{"compound": "Cu(111) with Ru on 1/4 of the lattice sites of the first layer", "method": "DFT (PBEsol)", "remark": "the added element's arrangement is assumed", "vacuum work function [eV]": 5.0}